{"formula": "CdNi2AuN", "sg": "P4/mmm, No. 123", "xc": "GGA-PBEsol", "mean atomic volume [Å^3/atom]": 12.9}
{"formula": "ZnAl2SnSb4", "sg": "I-42m, No. 121", "xc": "r2SCAN+SOC", "mean atomic volume [Å^3/atom]": 30.5}